Calculated properties

PuB$_6$ [Pm-3m] | r2SCAN | interband ε2 (0.5 eV) 17 | interband ε2 (0.75 eV) 15 | interband ε2 (1 eV) 26 | interband ε2 (1.25 eV) 18 | interband ε2 (1.5 eV) 20 | interband ε2 (2 eV) 8.9
ScZr$_2$NiCu$_2$Ga$_3$ [Amm2] | r2SCAN | bulk modulus 131 GPa